Computed values

At the r²SCAN+rVV10 level, Rb2Pm2NpS6 (space group C2/m, monoclinic) shows a mean Bader charge (Rb) of 0.82 e, a mean Bader charge (Pm) of 1.95 e, a mean Bader charge (Np) of 2.06 e and a mean Bader charge (S) of -1.27 e.

At the r²SCAN+rVV10 level, Cs2NaVS4 (space group P21/m, monoclinic) shows an electron mass (along b) of 2.8 m_e, an electron mass (at 24° from the normal to the bc plane) of 2.9 m_e and an electron mass (at 11° from [10−1]) of 7.0 m_e.

According to r²SCAN, Pd5InTe (space group P4/mmm, tetragonal) has an interband ε2 (0.5 eV) of 75, an interband ε2 (0.75 eV) of 47, an interband ε2 (1 eV) of 40, an interband ε2 (1.25 eV) of 41, an interband ε2 (1.5 eV) of 39 and an interband ε2 (2 eV) of 20.

At the r²SCAN level, LaMg7Ni5 (space group Imm2, orthorhombic) shows a plasma frequency of 2.92 eV, a rms Fermi velocity of 3.40 ×10⁵ m/s, a resistivity times mean free path of 21.0 ×10⁻¹⁶ Ω m², a lowest plasma frequency of 2.12 eV, a highest plasma frequency of 3.59 eV and a resistivity times mean free path along best axis of 14.5 ×10⁻¹⁶ Ω m².

According to r²SCAN+rVV10, Y4GeSb2As (space group P2/m, monoclinic) has an interband ε2 (3 eV) of 7.5 and an interband ε2 (5 eV) of 10.

At the r²SCAN+rVV10 shifted to the HSE06 gap level, (H3O)(HF)F (space group P21/c, monoclinic) shows a refractive index at 589 nm (perpendicular to the bc plane) of 1.36, a refractive index at 589 nm (along b) of 1.38 and a refractive index at 589 nm (along c) of 1.40.

According to r²SCAN+rVV10, K2PoBr6 (space group P21/c, monoclinic) has a calculated least direct gap with spin-orbit coupling of 1.99 eV.

According to HSE, BaAgAsS3 (space group C2/m, monoclinic) has a calculated least direct gap of 2.07 eV and a calculated band gap with spin-orbit coupling of 1.99 eV.

At the r²SCAN+U+rVV10 level, C6H12CaMnO12 (space group C2/c, monoclinic) shows a volume of 9.1 Å³ per atom.

At the r²SCAN level, Lu3Y5O12 (space group P1, triclinic) shows a gap slope with pressure of 19.1 meV/GPa, a calculated gap slope with log volume of -2.95 eV, a calculated least direct gap slope with log volume of -2.98 eV and a hydrostatic bulk modulus of 155 GPa.

At the r²SCAN level, Ba2PbO3 (space group P-1, triclinic) shows a calculated least direct gap with spin-orbit coupling of 3.07 eV.

At the r²SCAN+rVV10 level, Cu2ZnGaTe4 (space group I-42m, tetragonal) shows a nearest neighbours (Cu–Te) of 2.54 Å, a nearest neighbours (Zn–Te) of 2.62 Å and a nearest neighbours (Ga–Te) of 2.63 Å.